Simulation summary

interstitial O near the interface of orthorhombic Hf0.5Zr0.5O2(100) on amorphous SiO2, 0.5 Å into the amorphous SiO2 from interface 2, bonded to 1 O + 1 Zr at charge 0, bonded to 1 Hf + 1 Si + 1 Zr at charge -2 by TASK (remark: one site in one model; shallow levels aren't counted) -> lowest-energy charge state with the Fermi level at the valence-band maximum of orthorhombic Hf$_{0.5}$Zr$_{0.5}$O$_{2}$ 0.00 e, most stable charge state for E$_{F}$ at the conduction band minimum of orthorhombic Hf$_{0.5}$Zr$_{0.5}$O$_{2}$ -2 e